PBE0@PBE predicts that HfSnO4 [Cmmm] (-1% uniaxial strain along [001]) has a calculated band gap of 4.7 eV.
DFT-HSE06 gives LiAgS [F-43m] a calculated band gap of 1.6 eV.
DFT-PBEsol predicts that CdSbBiS [P4/nmm] (at 3 GPa) has a calculated band gap of 0.0 eV.
RPBE gives PtAl4 [Ccce] (on the lattice of CoAl4) a calculated band gap of 0.0 eV.
PBE+D2 predicts that sodium metaphosphate [R3m] has a calculated band gap of 2.8 eV.
HSEsol gives KBiZr2O6 [Fm-3m] a calculated band gap of 1.9 eV.
HSE06@PBE predicts that ordered Pb2ZnSe0.5Te2.5 [Pm] (-1.6% biaxial strain in the (010) plane) has a calculated band gap of 0.9 eV.
DFT (LDA) gives Hf4CP3 [Pmmm] a calculated band gap of 0.0 eV.